PBE+D3(BJ) predicts that AlBN2 [P-6m2] (at 3 GPa) has a volume strain ε_V of -8.364 %. DFT-PBEsol predicts that TaMoCo6 [P4/mmm, No. 123] (under 10 GPa pressure) has a volume strain ε_V of -3.226 %. DFT-PBEsol predicts that GaB3As2Sb2 [P3m1, No. 156] (under 12 GPa pressure) has a volume strain ε_V of -9.483 %. DFT-PBE predicts that Ca2FeMoBi4 [P-4m2] (at 1.5 GPa) has a volume strain ε_V of -2.973 %.